DFT results

TASK run on a Si vacancy near the interface of Al2O3 on 4H-SiC(0001), 4.0 Å into the 4H-SiC from interface 2, the C face, (000-1), of 4H-SiC against Al2O3, at a site bonded to 4 C (remark: one site in one model; one charge is only metastable; the defect moves or rebonds away from this site; includes a wider rearrangement of the stack; involves a charge that breaks a bond of the interface's own; not converged with the cell's size; a broken-symmetry spin state; the same calculation in HSE06 missed its lab check) finished: (-1/-2) charge transition level above the VBM of 4H-SiC = -0.75 eV
ωB97M-V/SMD//B3LYP-D4 run on first intermediate of the wet-etch step in which aqueous OH⁻ breaks the Si-Si bond of SiF3-SiH2F (cluster model of silicon), 3 further explicit waters, etchant at 1 mol/L, associative path; at this point: adduct finished: Wiberg bond index of the Si–Si bond to the leaving group = 0.85, IAO net charge q(Si) of the central atom = 1.64 e, partial charge on the leaving silicon from intrinsic atomic orbital analysis = 0.76 e, Si-O WBO (newly formed bond) = 0.71
r²SCAN run on ordered Mg0.5Zn0.5O (Pmc2_1), Mg-site Ba, ordered alloy finished: barium Bader net charge at a total defect charge of 0 = 1.47 e
DD-PBE0 on HSE06 geometries run on monoclinic zirconium oxide, Zr-site Mg complexed with Zr-site Ta, charge state -2, total spin 1/2, approximate point group C1 finished: integrated spin density summed over all Mg sites = 0.00 electrons, integrated spin density summed over all O sites = 0.24 electrons, integrated spin density summed over all Ta sites = 0.62 electrons, integrated spin density summed over all Zr sites = 0.13 electrons
PBEsol ΔSCF on r2SCAN+rVV10 geometries run on clean AlN(10-10), surface Al atom (bonded to 4 N, and to W of the adsorbate; 1.1 Å below the adsorbate-free surface's top heavy atom) beside reacted W(NtBu)2(NMe2)2 (split into C10H24N3W (on Al and N) and C2H6N (on Al)), θ = 0.59 nm⁻² (remark: its lab check passed, but had no case like this; other products may be lower) finished: Al 2p3/2 CLS relative to the substrate component = 0.12 eV
r2SCAN ΔSCF on r2SCAN+rVV10 geometries run on α-cristobalite SiO2(101) with 4.9 Q³ silanols/nm², O atom (in C3MnO3; bonded to C; one of 3 alike) of the adsorbed product of the step O-H* + Mn(MeCp)(CO)3 → O-Mn(CO)3* + MeCpH, θ = 0.61 nm⁻² (remark: not checked against measurements; the product may have lower forms) finished: core-level O 1s binding-energy shift (relative to O bonded to C in gaseous Mn(MeCp)(CO)3) = 0.24 eV, initial-state part of the O 1s shift (relative to O bonded to C in gaseous Mn(MeCp)(CO)3) = 0.72 eV, final-state (screening) part of the O 1s shift (relative to O bonded to C in gaseous Mn(MeCp)(CO)3) = -0.48 eV
RPBE ΔSCF on r2SCAN+rVV10 geometries run on adsorbate-free Mo (110) facet, I atom (bonded to 3 Mo of the surface) of reacted TiI4 (split into I3Ti (on Mo) and I (on Mo)), θ = 0.89 nm⁻² (remark: its lab check passed, but had no case like this; other products may be lower) finished: I 3d5/2 binding energy (referenced to the Fermi level, calibrated to one measured line) = 620.23 eV
r²SCAN run on amorphous In-Zn oxide (In:Zn = 1:3), In atom (bonded to 5 O; to 6 O without the defect; 2.34 Å from the defect) at an O vacancy holding one H (charge -1; as H on metal; the missing O was bonded to 2 In and 2 Zn; nearest metals Zn at 2.1 Å, In at 2.2 Å, In at 2.3 Å, Zn at 2.8 Å and Zn at 3.0 Å) (remark: not checked against measurements; a learned potential made the glass; it may ionize in a larger cell; metals trap two of the electrons, and in HSE06 such forms are almost never as stable as charge +1; without the cell's charged background, about 0.2 eV higher per unit of positive charge; with the core hole its sign may differ) finished: initial-state ΔBE(In 1s) vs. the In mean in the defect-free film = 0.31 eV, defect-induced initial-state shift in the In 1s binding energy of the same atom = 0.10 eV
r2SCAN + T-matrix and Boltzmann transport run on cubic boron monoarsenide (F-43m), Co interstitial, charge state +1, 2 unpaired electrons, free-carrier scattering neglected, defect concentration 1 × 10²⁰ cm⁻³, T = 300 K, RTA (remark: this method missed its lab check on dopants that give free carriers; leaves out scattering by the defect's spin or reorientation) finished: cut-off frequency below which phonon modes account for 50% of the lattice heat conduction = 2.6 THz, phonon MFP Λ at κ_cum/κL = 50% = 440 nm
HSE06 run on P21/c monoclinic phase of Hf0.5Zr0.5O2 with Ba dopants on 6.25% of cation sites and Nb co-dopants on 12.5%, relaxed lattice parameters and positions (zero stress), one Hf13Zr13Nb4Ba2O64 SQS, no configurational averaging (remark: not checked against measurements; the monoclinic phase is strongly distorted) finished: computed band gap (counting any defect levels) = 4.42 eV
HSE06 on r2SCAN geometries run on amorphous In-Zn-O with In:Zn = 1:5, Zn atom (bonded to 3 O and 1 H; to 4 O without the defect; 1.86 Å from the defect) at an O vacancy holding two H (charge 0; as two H on metals; the missing O was bonded to 4 Zn; nearest metals Zn at 1.7 Å, Zn at 2.0 Å, Zn at 2.1 Å, Zn at 2.6 Å and In at 3.1 Å) (remark: such values missed their lab check; a learned potential made the glass) finished: electric quadrupole interaction constant C_Q(⁶⁷Zn) = 31.0 MHz
rev-vdW-DF2//r2SCAN+rVV10 run on initially clean Si(111)-(2×2) adatom–rest-atom surface after adsorption of 1.3 I atoms per nm², reaction 1/2 I2(g) → I(surface), in-plane supercell area: 1.53 nm2 (remark: r2SCAN+rVV10 missed its lab check on metals; a rebuilt layer, which a real surface needn't reach) finished: mean ΔE_rxn from zero up to this coverage = -1.93 eV
LAK with a full core hole on r2SCAN geometries run on amorphous In-Ga-Zn oxide (In:Ga:Zn = 5:1:6), O atom (of a hydroxyl; neighbours Zn at 2.05 Å (which has 4 O), In at 2.18 Å (6 O), In at 2.22 Å (5 O); H at 1.020 Å; 1.02 Å from the defect) at interstitial H (charge +1; as a hydroxyl; nearest metals Zn at 2.2 Å, In at 2.5 Å, Zn at 2.5 Å, In at 2.5 Å and In at 2.6 Å), 1 eV broadening, energy scale calibrated to ZnO's measured peak (remark: such values missed their lab check; a learned potential made the glass) finished: O K-edge XANES onset energy at σ = 0.25 Mb = 533.21 eV, center of mass of the O K-edge XAS spectrum between 528 and 548 eV = 539.71 eV, energy of the 1st of 2 peaks in the oxygen K-edge X-ray absorption spectrum = 534.5 eV, O K-edge photoabsorption peak location (no. 2 of 2) = 539.5 eV
HSE06 run on a Ga vacancy near the interface of SiO2 on the polar faces of GaN, 1.2 Å into the GaN from interface 2, the N face, (000-1), of GaN against SiO2, at a site bonded to 4 N (remark: one site in one model; the defect moves or rebonds away from this site) finished: net magnetic moment (spin only) in charge state -2 = 1 Bohr magnetons, minimum nitrogen–nitrogen separation across the vacancy in the -2 charge state = 2.82 Å, maximum on-site spin moment from Hirshfeld partitioning, on N, charge state -2 = 0.68 Bohr magnetons
transition-state theory on RPBE//r2SCAN+rVV10 run on (-111) surface of monoclinic HfO2, hydroxylated with 2.3 terminal and 2.3 bridging OH per nm², reaction O-ZrCl3* + H2O → O-ZrCl2(OH)* + HCl (co-reactant's ligand exchange; following O-H* + ZrCl4 → O-ZrCl3* + HCl; the grafted Zr is bonded to two O and one OH of the surface), computational cell spanning 1.31 nm^2 (remark: r2SCAN+rVV10 missed its lab check on barriers; a higher saddle may lie on the way; the barrier may be largely the molecule's release from another site) finished: log10 of the barrier-crossing rate in s⁻¹ per vacant site from the gas phase at 300 °C and 1 Torr = -0.9, log10 of the barrier-crossing rate in s⁻¹ per vacant site from the gas phase at 400 °C and 1 Torr = -0.3, log10(kf/s⁻¹) at 100 °C starting from the adsorbed pre-reaction complex = -1.0, log10(kf/s⁻¹) at 200 °C starting from the adsorbed pre-reaction complex = 2.2, log10(kf/s⁻¹) at 300 °C starting from the adsorbed pre-reaction complex = 4.2, log10(kf/s⁻¹) at 400 °C starting from the adsorbed pre-reaction complex = 5.7
r²SCAN run on platinum dialuminide (Fm-3m), C1 (fluorite) structure, hydrostatic pressure held at 8 GPa, pulled along [111] with the remaining stresses relaxed to that hydrostatic state, stress and strain zeroed after pressurization finished: lowest phonon frequency at 7.5% tensile strain (small-supercell wavevectors, translational modes excluded, negative if imaginary) = 1.33 THz
r²SCAN run on amorphous In-Ga oxide (In:Ga = 2:1), In atom (bonded to 5 O and 1 H; to 6 O without the defect; 2.14 Å from the defect) at an O vacancy holding one H (charge +1; as H on metal; the missing O was bonded to 4 In; nearest metals In at 2.0 Å, In at 2.3 Å, In at 2.4 Å, In at 2.5 Å and In at 3.3 Å) (remark: not checked against measurements; a learned potential made the glass; includes a lasting rearrangement of the glass; without the cell's charged background, about 0.2 eV higher per unit of positive charge; with the core hole its sign may differ) finished: initial-state ΔBE(In 1s) vs. the In mean in the defect-free film = 0.15 eV, defect-induced initial-state shift in the In 1s binding energy of the same atom = 0.19 eV
LAK on r2SCAN geometries run on amorphous Ga-Zn-O with Ga:Zn = 2:1, O atom (bonded to 2 Ga and 1 Zn; 3.05 Å from the defect) at an O vacancy (charge +2; the missing O was bonded to 2 Ga and 1 Zn; nearest metals Ga at 2.3 Å, Ga at 2.5 Å, Ga at 2.6 Å, Zn at 3.1 Å and Ga at 3.4 Å) (remark: such values missed their lab check; a learned potential made the glass) finished: ¹⁷O QCC (C_Q) = 6.03 MHz
PBEsol run on Mg substituting for Cu at the Σ5 (310)[001] symmetric tilt grain boundary in fcc Cu, one Mg atom per 0.20 nm² of boundary, pulled along its normal at 0 K with the lateral lattice held, 40-site bicrystal 3.6 Å across at its narrowest with boundaries 12 Å apart, strain counted from the clean bicrystal's length, tension positive finished: normal stress σn (ε = 18%) = 16.2 GPa, normal stress σn (ε = 18.75%) = 16.2 GPa, normal stress σn (ε = 19.5%) = 16.2 GPa
HISS run on interstitial H in amorphous In-Hf-O with an In/Hf atomic ratio of 5/1, mean over sites, Fermi level at the conduction band minimum, against ½H2 (remark: a learned potential made the glass; not checked against measurements; some of its traps are shallow in r2SCAN, and may ionise in a larger cell) finished: energy of formation for charge state -1 = 0.37 eV
RPBE//rev-vdW-DF2 run on SiH3CH3(ads) → SiH2CH3(ads) + H(ads) on Si-terminated PtSi(011), axes b < a < c, at an F precoverage of 7.6 nm⁻², periodic surface cell of 1.58 square nanometres (remark: the layer has a lower arrangement that the search missed; the saddle has no imaginary mode on a rigid slab; the surface itself rearranges; counts from the reactant's rearranged layer; the top may be too high, as its layer is in a higher form than the reactant's; may include a further rebuilding of the surface; it binds differently on the clean surface) finished: transition-state energy relative to that on the clean surface, both referenced to the gas phase = 0.43 eV
r2SCAN ΔSCF on r2SCAN+rVV10 geometries run on clean Ge(100)-p(2×2) surface with asymmetric dimers, C atom (bonded to H, C and 2 Co) of intact adsorbed dicobalt hexacarbonyl tert-butylacetylene, θ = 0.78 nm⁻² (remark: its lab check passed, but had no case like this; partly dissociated, with a bond stretched by over 18%; less sure, as electrons probably drifted into a level that the hole pulls down) finished: C 1s BE (vs. E_vac of the adsorbate-free surface, one-point calibration to experiment) = 288.68 eV
detailed balance with unit sticking on rev-vdW-DF2 run on C6H6 on the (111) surface of platinum (remark: this method missed its lab check on binding energies) finished: common logarithm of the desorption rate coefficient k_des in s⁻¹ at 200 °C = -3.5, common logarithm of the desorption rate coefficient k_des in s⁻¹ at 300 °C = 0.2, common logarithm of the desorption rate coefficient k_des in s⁻¹ at 400 °C = 2.8
rev-vdW-DF2//r2SCAN+rVV10 run on (100)-oriented Si0.5Ge0.5 with a 2×1 surface whose dimer atoms each carry one F, etch step (*Si)2SiF2 + F2(g) → (*Si)SiF3 + *SiF (F2 breaking the Si-Si back bond; once the site has reacted with 1 F2), reacting Si initially bonded to two F (1.59, 1.59 Å) and two Si (2.33, 2.34 Å), breaking the 2.34 Å bond, cell area 1.22 nm² (remark: not checked against measurements; one random arrangement of the alloy) finished: energy change on adsorption of the intact reactant (negative if bound) = -0.14 eV, E(product) − E(separated reactants) = -7.21 eV, product energy relative to the separated reactants at the best site found = -7.34 eV
transition-state theory with Eckart tunneling on PW6B95-D3(BJ)//ωB97X-D3(BJ) run on the gas-phase abstraction Al(C2H5)3 + O → Al(C2H4)(C2H5)2 + OH (remark: in ωB97M-V at 300 °C it's limited by collisions, so only an upper bound; overstated, as the saddle lies below the reactants; the pair may be trapped as a complex) finished: log10 of the high-pressure-limit rate constant (cm³ molecule⁻¹ s⁻¹) at 100 °C = -9.2, log10 of the high-pressure-limit rate constant (cm³ molecule⁻¹ s⁻¹) at 200 °C = -9.2, log10 of the high-pressure-limit rate constant (cm³ molecule⁻¹ s⁻¹) at 300 °C = -9.1, log10 of the high-pressure-limit rate constant (cm³ molecule⁻¹ s⁻¹) at 400 °C = -9.1
HSE06 run on gallium(III) nitride, Ag interstitial, charge +2, spin 1/2, about Cs symmetry, nucleus: Ga with 4 N at 1.85 to 2.11 Å, 1 Ag at 2.35 Å and 3 Ga at 2.58 to 2.67 Å, part of the defect, 3.54 Å from the atom with the most spin (remark: the isotropic part lacks core polarization) finished: A_iso(⁶⁹Ga) = 13.9 MHz, dipolar hyperfine coupling T(⁶⁹Ga) (A∥ = A_iso + 2T) = 0.65 MHz
r²SCAN run on NbC (Fm-3m), B migration by the interstitial mechanism, at the highest saddle for diffusion in three dimensions, B next to 2 C finished: partial charge on boron from Bader analysis = 1.17 e, QTAIM atomic basin volume of B = 3.7 Å³
r²SCAN run on amorphous In-Ga-Zn oxide (In:Ga:Zn = 2:3:1), O atom (bonded to 1 In, 2 Ga and 1 Zn; 3.00 Å from the defect) at interstitial H (charge -1; as a hydroxyl; nearest metals Zn at 2.2 Å, In at 2.4 Å, In at 2.6 Å, In at 2.8 Å and Ga at 3.3 Å) (remark: such values missed their lab check; a learned potential made the glass; metals trap two of the electrons, and in HSE06 such forms are almost never as stable as charge +1) finished: ¹⁷O QCC (C_Q) = 6.54 MHz, EFG tensor asymmetry = 0.50
r2SCAN ΔSCF on r2SCAN+rVV10 geometries run on Ir(111), with a quarter layer of O in fcc hollows (2×2), C atom (bonded to 3 H and Si) of intact adsorbed SiMeCl3, coverage 0.98 per nm² (remark: not checked against measurements; at best metastable, as a reacted form is lower) finished: core-level C 1s binding-energy shift (relative to C bonded to 3 H and Si in gaseous SiMeCl3, after adding the adsorbate-free surface's work function) = -0.84 eV, initial-state part of the C 1s shift (relative to C bonded to 3 H and Si in gaseous SiMeCl3, after adding the adsorbate-free surface's work function) = 0.64 eV, final-state (screening) part of the C 1s shift (relative to C bonded to 3 H and Si in gaseous SiMeCl3, after adding the adsorbate-free surface's work function) = -1.48 eV
HSE06 on r2SCAN geometries run on a-In–Ga–Zn–O with cation ratio In:Ga:Zn = 3:1:1, O atom (bonded to 3 In and 1 Ga; 3.48 Å from the defect) at an O vacancy with one H 2.8 Å away (charge -1; as H on metal; the missing O was bonded to 3 In and 1 Ga; the metals nearest to the vacant site are Ga at 1.4 Å, In at 2.0 Å, In at 2.5 Å, In at 3.6 Å and Ga at 3.9 Å) (remark: such values missed their lab check; a learned potential made the glass; metals trap two of the electrons, and in HSE06 such forms are almost never as stable as charge +1) finished: ¹⁷O QCC (C_Q) = 2.00 MHz
PBEsol run on Cd-doped layered hexagonal ZnS (33.3% of cation sites, layers held flat), relaxed lattice parameters and positions (zero stress), one Zn32Cd16S48 SQS, no configurational averaging (remark: not checked against measurements) finished: unit-cell parameter a = 4.081 Å, c = 5.719 Å
rev-vdW-DF2 run on subsurface interstitial O under the ferromagnetic Ni(100) surface, 1.8 O atoms/nm², most stable site 2.15 to 4.3 Å deep finished: largest host-lattice atomic displacement u_max = 0.25 Å, host-lattice distortion energy E_dist = 0.81 eV